DFT results

NbNiIrGa (space group I-4m2) by r2SCAN meta-GGA -> principal EFG component Vzz at the Ir site -4.26 ×10²¹ V/m², ηQ(Ir) 0.00, Ir quadrupolar coupling magnitude 84.1 MHz, highest Ir NQR frequency 42.0 MHz
K4RhIr3Se8 (space group R-3m), 193Ir Mössbauer spectrum by r2SCAN meta-GGA -> Ir quadrupole splitting 1.35 mm/s, principal EFG component Vzz at the Ir site 8.67 ×10²¹ V/m², ηQ(Ir) 0.19
ScVPd14 (space group P4/mmm) by r2SCAN + spin-orbit coupling -> Sc orbital moment for magnetization along the c axis -0.003 μ_B, μ_orb of Sc (spins ∥ [110]) -0.001 μ_B, μ_orb of V (spins ∥ [110]) 0.013 μ_B
CaFe2Si3 (space group Cmcm) by r2SCAN + spin-orbit coupling -> MCA constant 0.058 MJ/m³, magnetocrystalline anisotropy (MCA) 0.016 meV per magnetic atom
rhombohedral LaAlO3 (space group R-3c), Al vacancy by PBE0 (remark: the host may rearrange around v_Al(+2); the host may rearrange around v_Al(+1); a lower state of v_Al(+2) may be missing) -> (2+/+) double donor level above the valence band 0.97 eV
HgPdP2O7 (space group C2/c), at T = 300 K by r2SCAN meta-GGA -> lattice thermal conductivity κL 1.8 W m⁻¹ K⁻¹, κ_lat without phonon-isotope scattering 1.8 W m⁻¹ K⁻¹, lattice thermal conductivity including grain-boundary scattering (100 nm grains) 1.6 W m⁻¹ K⁻¹, phonon thermal diffusivity Dph 0.92 mm²/s, anharmonic linewidth/frequency (heat-capacity-weighted, %) 2.5
Fe2RhIr (space group P4/mmm), 193Ir Mössbauer spectrum by r2SCAN meta-GGA -> Ir quadrupole splitting 0.14 mm/s, principal EFG component Vzz at the Ir site 0.88 ×10²¹ V/m², ηQ(Ir) 0.00
TiSnO4 (space group I41md), at T = 300 K by r2SCAN meta-GGA -> frequency below which phonons contribute 50% of κL in 100 nm grains 106 cm⁻¹, frequency below which phonons contribute 90% of κL in 100 nm grains 296 cm⁻¹
CrNi2Ir (space group Pmm2) by r2SCAN + spin-orbit coupling -> Cr orbital moment for magnetization along the b axis 0.010 μ_B
Hf2VPd9 (space group P4/mmm) by r2SCAN + spin-orbit coupling -> MCA constant -0.039 MJ/m³, magnetocrystalline anisotropy (MCA) -0.045 meV per magnetic atom
Pd3Pt3Sn2 (space group Pmmm) by r2SCAN meta-GGA -> spectral extent of optical hyperbolicity 0.00 eV
SrZn2O3 (space group Immm), point defect Cl(O), 2c site (0.5, 0.5, 0), most favorable growth conditions for this defect by r2SCAN with HSE06 band edges (remark: further charges may be stable) -> formation energy (charge +1, Fermi level at VBM) -0.28 eV
Ba2Ge (space group Pnma), point defect Ga(Ge) by HSE06 hybrid DFT -> acceptor ionization energy (0/−) 0.25 eV, (0/−) acceptor level below the conduction band 0.07 eV
C4H5LiO2 (space group C2/c), p-type conduction by HSE06 + spin-orbit coupling -> thermoelectric power at 900 K and a carrier density of 1e+21 cm⁻³ 155 μV/K
MgV5O12 (space group P1) by r2SCAN+U -> √⟨u_a²⟩ of Mg at 298 K 0.095 Å, rms displacement of Mg along the b axis at 298 K 0.084 Å, Mg c-axis RMS displacement at 298 K 0.088 Å, √⟨u_a²⟩ of V at 298 K 0.081 Å, rms displacement of V along the b axis at 298 K 0.089 Å, V c-axis RMS displacement at 298 K 0.086 Å
MgMnV2O6 (space group C2/c) by r2SCAN + spin-orbit coupling -> MCA constant 0.079 MJ/m³, magnetocrystalline anisotropy (MCA) 0.019 meV per magnetic atom
Sr2Ir2Si (space group C2/c) by r2SCAN meta-GGA -> Ir quadrupolar coupling magnitude 661 MHz, highest Ir NQR frequency 350 MHz
MnCr3P6Te2O24 (space group P1) by r2SCAN+U -> net magnetization 0.18 T
CrNi8Ir2 (space group C2/m) by r2SCAN meta-GGA -> Ir quadrupolar coupling magnitude 32.3 MHz, highest Ir NQR frequency 16.3 MHz
Na5IrO6 (space group C2/m), 193Ir Mössbauer spectroscopy by r2SCAN meta-GGA -> Ir quadrupole splitting 0.98 mm/s, principal EFG component Vzz at the Ir site 6.31 ×10²¹ V/m², ηQ(Ir) 0.20
La4GeP2 (space group Cmcm) by r2SCAN+rVV10 -> plasma frequency ωp 1.94 eV, r.m.s. Fermi speed 2.87 ×10⁵ m/s, product of electrical resistivity ρ and carrier mean free path λ 40.0 ×10⁻¹⁶ Ω m², minimum unscreened plasma frequency 0.45 eV, largest principal value of ωp 2.50 eV, product of resistivity and electron mean free path along the most favourable axis 23.4 ×10⁻¹⁶ Ω m²
MnPd4Pt4 (space group I4/mmm) by r2SCAN meta-GGA -> principal EFG component Vzz at the Pt site 2.25 ×10²¹ V/m², ηQ(Pt) 0.22
Y2Co(SO4)2(TeO3)2 (space group P-1), at T = 300 K by r2SCAN+U -> median MFP of heat-carrying phonons 14 nm
Sr2RhAu (space group Amm2) by r2SCAN meta-GGA -> ηQ(Rh) 0.10, principal EFG component Vzz at the Au site 25.5 ×10²¹ V/m², ηQ(Au) 0.78, Au quadrupolar coupling magnitude 337 MHz, highest Au NQR frequency 185 MHz